First-principles data

Hg2Ti2N in P-3m1, No. 164 by r2SCAN → net magnetic moment 0.00 μB/atom